| crystal | system | method | ω_harm [cm^-1] |
|---|---|---|---|
| ferroelectric orthorhombic HfO2 | Ta_Hf-H_i associate, charge -3, C1 symmetry, local vibrational mode: the 2nd highest of 3 | PBEsol at r2SCAN's lattice | 1256 |